Ir2 Nb1 Rh1 (space group P4/mmm), on the lattice of NbRhCo2 by PBEsol -> lowest optical-branch frequency at the BZ center (negative for an imaginary mode) 193.6 1/cm, phonon resistivity ρph perpendicular to c at T = 300 K 3.844 μΩ·cm, phonon contribution to the c-axis resistivity at 300 K 4.171 μΩ·cm, electron-phonon coupling strength λ 0.172, electron mean free path λ (300 K) 28.57 nm
Ag2 In2 S1 Se3 (space group Pm), +2% uniaxial strain along [010] by PBEsol -> lowest optical-branch frequency at the BZ center (negative for an imaginary mode) 19.58 1/cm
rhombohedral BiFeO3 (space group R3c), -1% biaxial strain in the (0001) plane by PBEsol0 -> lowest optical-branch frequency at the BZ center (negative for an imaginary mode) 85.94 1/cm
Nb1 W3 (space group Immm), at 6 GPa by HSE06 -> lowest optical-branch frequency at the BZ center (negative for an imaginary mode) 163.3 1/cm